Computed values

Within ωB97M-V//r2SCAN+rVV10, the reaction PCl3 → PCl2* + Cl* (opening one of the surface's Si-Ge bonds) on H-covered Si0.5Ge0.5(100)-(2×1) in which both atoms of every dimer carry one H each (1.22 nm² cell) (remark: not checked against measurements; one random arrangement of the alloy) is found to have a ΔE, separated reactants → adsorbed products, annealed surface of -1.08 eV.
Within transition-state theory on rev-vdW-DF2//r2SCAN+rVV10, the reaction [C4H7O]* + Ru(chd)(CO)3 → [C4H7O]Ru(chd)(CO)2* + CO (Ru(chd)(CO)3 = tricarbonyl(1,3-cyclohexadiene)ruthenium) at a full inhibitor layer of butanal (bound by butanal → C4H7O* + ½ H2; 3.8 per nm²), less one molecule per cell, on bare Ru(0001) (1.57 nm² cell, gas at 10 Pa) (remark: not checked against measurements; a spectator ligand has slipped on or left its metal; from a constrained structure, not a true saddle; the top may be a constrained point on the way into the layer; with estimated vibrations) is found to have a common logarithm of the net per-site reaction rate in s⁻¹ at 150 °C, competition from other reactions ignored of -6.8, a common logarithm of the net per-site reaction rate in s⁻¹ at 250 °C, competition from other reactions ignored of -5.9 and a common logarithm of the net per-site reaction rate in s⁻¹ at 350 °C, competition from other reactions ignored of -5.3.
cubic Si (silicon) (Fd-3m, cubic) (under a constant hydrostatic pressure of 4 GPa, in tension along [111], other stresses relaxed, stress and strain counted from the hydrostatic state) was studied in RPBE (remark: not checked against measurements), where its ideal tensile strength σ_ideal at the first Cauchy stress maximum equals 22.8 GPa and its engineering strain at the peak of the tensile stress–strain curve equals 20 %.
the gas-phase dissociative electron attachment e⁻ + ZrCl3(SMe) → ZrCl3⁻ + SMe was studied in r2SCAN-D4//ωB97X-D3(BJ) (remark: not checked against measurements; a ground state's spin is unsure), where its thermodynamic threshold energy at 0 K equals 2.26 eV.
rutile-type TiO2 with 1 substitutional Ca on the Ti sublattice and 1 vacancy on the O sublattice per 16-formula-unit cell (lowest arrangement found, stress-free, space group Fmm2, the ideal rutile cell's axes a ≤ b, single domain at 0 K and fixed strain) was studied in PBEsol (remark: the same calculation in r2SCAN+rVV10 missed its lab check; the rutile cell can't hold a distortion that may lower it; the cell is polar, so this may be a frozen ferroelectric's response; undoped rutile TiO2 comes out much too soft), where its ⟨εs⟩ equals 146, its εa(0) equals 112, its b-axis static k value equals 112 and its total (ionic + electronic) dielectric constant in the c direction equals 213.
the gas-phase silylation Ir(CH2CHCHCH2)Cp + SiH4 → Ir(CH2CHCHCH2)(SiH3) + CpH was studied in PBE0-D3(BJ)//ωB97X-D3(BJ) (remark: not checked against measurements), where its H(TS) − ΣH(isolated starting reactants) at 298 K for step 1 of 2 on the singlet path equals 103.8 kJ/mol.
Within r2SCAN+rVV10 on rescaled rev-vdW-DF2 geometries, Al in place of one Si atom 1.9 Å below the Si-terminated PtSi(011) surface (axes b < a < c) (remark: the same calculation in rev-vdW-DF2 missed its lab check on pure metals) is found to have an E_f(Al_Si) with respect to solid Al and Si of -0.60 eV and a solute segregation energy (zero at the corresponding site 5.1 Å deep, negative where this site is more stable) of 0.29 eV.
Within r2SCAN+rVV10, Ag adatom on a free-standing h-BN monolayer with a 21.8° 5-7 grain boundary with B-B bonds (remark: this method missed its lab check) is found to have an E_ads at the most favorable site, referenced to the isolated atom, positive for binding of 0.71 eV, a relative energy of the permeation transition state (reference: isolated atom) of 4.74 eV, an energy at the most stable site relative to bulk Ag of 2.45 eV, an energy at the through-sheet saddle point with respect to bulk silver of 7.90 eV, an energy relative to an adatom on the pristine sheet at its deepest site of -0.42 eV and a transition-state energy for passing through the sheet, relative to an adatom on the pristine sheet of 5.03 eV.
ScCp2Cl adsorbed on Al/Sc-terminated Al3Sc(111) was studied in detailed balance with unit sticking on r2SCAN+rVV10//rev-vdW-DF2 (remark: the same calculation in rev-vdW-DF2 missed its lab check on binding energies), where its base-10 logarithm of the desorption rate constant in s⁻¹ at 200 °C equals 3.3, its base-10 logarithm of the desorption rate constant in s⁻¹ at 300 °C equals 5.8 and its base-10 logarithm of the desorption rate constant in s⁻¹ at 400 °C equals 7.4.
Within harmonic transition-state theory on r2SCAN+rVV10//rev-vdW-DF2, the reaction MoH2Cp2* → MoH2(cyclo[CCHCHCHCH])(Cp)* + H* on Si-terminated Mo3Si(110) (remark: the same calculation in rev-vdW-DF2 missed its lab check on barriers) is found to have a lg(k_fwd/s⁻¹) at 200 °C of 12.1, a lg(k_fwd/s⁻¹) at 300 °C of 12.3, a lg(k_fwd/s⁻¹) at 400 °C of 12.5, a log10 of the reverse rate constant in s⁻¹ at 300 °C, per site at unit coverages of 1.3 and a log10 of the reactive sticking probability at 300 °C of 0.0.
Within PBE0-D3(BJ)/SMD//B3LYP-D4, Y–O bond cleavage in the yttrium silicate cluster model Y(OH)2(H2O)–OSi(OH)3 by aqueous H2O2 with the reagent's O–O bond left intact (3 further explicit waters, etchant at 1 mol/L, a path on which the metal first binds the new group) (remark: this method missed its lab check; includes the metal's uptake of water; the metal may hold too few waters; forms with a further bridge, which can be much lower, were left out) is found to have a free energy of the pre-reaction complex with respect to the isolated reactants at 25 °C of -46.3 kJ/mol, a free energy of the Y–O bond-forming transition state TS1 relative to the isolated reactants at 25 °C of -29.8 kJ/mol, a free energy of intermediate 1 (bond not yet cleaved, new ligand other than water bound to the metal) at 25 °C with respect to the separated reactants of -40.7 kJ/mol, a ΔG‡ of TS2 (2 H transfers) measured from the separated reactants at 25 °C of -29.4 kJ/mol, a ΔG(separated reactants → Int2) at 25 °C, with the bond still intact and a new ligand other than water on the metal of -52.3 kJ/mol and a ΔG‡ of TS3 (step with 2 H transfers) with respect to the separated reactants at 25 °C of -35.1 kJ/mol.
Within rev-vdW-DF2, PF3 adlayer on Al-terminated RuAl(100) (1.07 nm² cell) (remark: not checked against measurements) is found to have an E_ads per adsorbate at 0.9 nm⁻² (average, negative = bound) of -1.81 eV, an E_ads per adsorbate at 1.9 nm⁻² (average, negative = bound) of -1.70 eV and an E_ads per adsorbate at 2.8 nm⁻² (average, negative = bound) of -1.58 eV.
orthorhombic CaPdCd (Pnma, orthorhombic) (r2SCAN structure, axes b < a < c) was studied in r2SCAN + Boltzmann transport with a constant mean free path (remark: not checked against measurements), where its orbital magnetoresistance with the field perpendicular to the current (three-axis average, field × mean free path = 100 T nm) equals 3.3 %, its orbital magnetoresistance with the field perpendicular to the current (three-axis average, field × mean free path = 1000 T nm) equals 62 %, its longitudinal orbital magnetoresistance Δρ/ρ at Bℓ = 100 T nm, averaged over three axes equals 1.7 % and its longitudinal orbital magnetoresistance Δρ/ρ at Bℓ = 1000 T nm, averaged over three axes equals 25 %.
Within r2SCAN+rVV10, tetragonal (P4mm) PbZr0.5Ti0.5O3(001) sandwiched between short-circuited Al(001) electrodes (17 cation planes thick, ending in PbO, ordered alloy, fcc Al strained to fit the film, abrupt single-domain model) (remark: this method missed its lab check; an electrode reconstructed; includes any change in the interface's bonding) is found to have a change in electron Schottky barrier height on polarization reversal (P away from minus toward the electrode) of 0.71 eV, an electron barrier for polarization away from the electrode minus that for polarization toward it, with the difference scaled to a thick film of 0.76 eV and an effective charge-screening length l_eff of 0.040 Å.
Within ωB97X-D3(BJ), the product complex of the gas-phase protolysis Ir(acac)3 + HCl → Ir(acac)2Cl + Hacac (singlet; Hacac: acetylacetone (enol), acac: acetylacetonate) is found to have a scissile Ir–O bond distance of 2.06 Å, a MBO of the Ir–O bond that breaks in the reaction of 0.38, a scissile H–Cl bond distance of 4.17 Å, a MBO of the H–Cl bond that breaks in the reaction of 0.00, an Ir–Cl distance (bond formed in the reaction) of 2.33 Å and an Ir-Cl MBO (bond formed on reaction) of 0.80.
polar Pca2₁ HfO2 containing Fe on 6.25% of cation sites together with compensating O-site vacancies on 1.56% of O sites (stress-free, one quasi-random Hf30Fe2O63 cell, uniform polarization reversal with the polar and spacer layers swapping roles) was studied in PBEsol (remark: the same calculation in r2SCAN+rVV10 missed its lab check; another path to the same state is lower; real films switch at far lower fields), where its intrinsic coercive field from the maximum slope of the switching path, forward equals 14.8 MV/cm and its intrinsic switching field from the maximum slope of the energy path, backward equals 12.8 MV/cm.
The reaction O-H* + Ru(tmm)(CO)3 → O-Ru(CO)3(tmm·H)* (Ru(tmm)(CO)3 = tricarbonyl(trimethylenemethane)ruthenium) at a full inhibitor layer of butanethiol (bound by BuSH + OH* → C4H9S* + H2O; 3.3 per nm²) on amorphous HfO2 surface with an OH density of 6.7 nm⁻² (1.19 nm² cell) was studied in optB88-vdW//r2SCAN+rVV10 (remark: not checked against measurements; one patch of a glass that a learned potential made), where its reaction energy from the separated reactants to the adsorbed products equals 0.64 eV.
BH2N(C(CH3)(NCH(CH3)2))(CH(CH3)2) on Co(0001) was studied in optB88-vdW//rev-vdW-DF2 (remark: the same calculation in rev-vdW-DF2 missed its lab check on binding energies), where its harmonic Gibbs free energy of adsorption at 10 Pa and 200 °C equals -0.71 eV, its harmonic Gibbs free energy of adsorption at 10 Pa and 300 °C equals -0.37 eV and its harmonic Gibbs free energy of adsorption at 10 Pa and 400 °C equals -0.04 eV.
Within PBEsol ΔSCF on r2SCAN+rVV10 geometries, a surface F atom (bonded to Al; 0.3 Å above the adsorbate-free surface's top heavy atom) beside intact adsorbed aniline on amorphous Al2O3 with 7.2 F per nm² (coverage 0.90 per nm²) (remark: its lab check passed, but had no case like this; one small patch, and a learned potential made the glass; the surface is metastable, as it has a lower form; a bond of the surface opens) is found to have a F 1s binding energy (referenced to the vacuum level of the adsorbate-free surface, calibrated to one measured line) of 691.34 eV.
Within ωB97M-V//ωB97X-D3(BJ), the dissociation of gas-phase SeOCl2⁺ into SeOCl⁺ and Cl (remark: not checked against measurements) is found to have a ΔE_diss(0 K) of 0.98 eV.
an isolated neutral C–Pt atom pair (lowest electronic state found, spin-unrestricted) was studied in scalar-relativistic r2SCAN, where its net number of unpaired electrons at 0.2 Å equals 2, its net number of unpaired electrons at 0.25 Å equals 2, its net number of unpaired electrons at 0.3 Å equals 2, its net number of unpaired electrons at 0.35 Å equals 2, its net number of unpaired electrons at 0.4 Å equals 2 and its net number of unpaired electrons at 0.45 Å equals 2.
Within optB88-vdW//rev-vdW-DF2, the (113) surface plane of orthorhombic TiSi2 (titanium disilicide) (Fddd, orthorhombic) (outer planes as cut: Si/Si/Si/Si at depths of 0.0/0.6/0.8/1.4 Å, axes: 4.8 × 8.3 × 8.5 Å) (remark: not checked against measurements) is found to have a work function of 5.0 eV. In experiments on TiSi2 (Fddd), the work function is 3.95 eV.
Within rev-vdW-DF2//r2SCAN+rVV10, the reaction Mg(C5H5)2(g) → MgC5H5* + C5H5* (dissociative adsorption; MgC5H5 goes to the Ga atom and C5H5 to the N atom) at two top atoms that surface each other across a trough (bare Ga and bare N) on clean (11-20) face of GaN (1.14 nm² cell) (remark: r2SCAN+rVV10 missed its lab check on barriers; a higher saddle may lie on the way; a lower path may exist; crowded by its periodic images; one fragment hasn't reached its own site; the saddle covers only a later part of the step) is found to have a ΔE‡ (from the adsorbed state) of 2.64 eV, a TS energy vs. separated reactants of 1.03 eV, an energy barrier of the reverse step of 1.53 eV and an overall energy barrier (largest rise from any state to a later one) of 2.64 eV.
Within harmonic transition-state theory on rev-vdW-DF2, the reaction Rh(C2H4)2(Cp)* → Rh(C2H4)2* + (Cp)* on Rh(111) precovered with 12.7 H per nm² (1.57 nm² cell) (remark: this method missed its lab check on clean surfaces' barriers; any barrier to entering the layer is left out; DFT didn't follow the whole path; the saddle is mainly another motion than the bond's breaking; may be too fast, as any rise to the separated fragments isn't counted) is found to have a log10 γ (reaction probability per gas-phase collision with the surface, no blocking by the layer, 300 °C) of 0.0.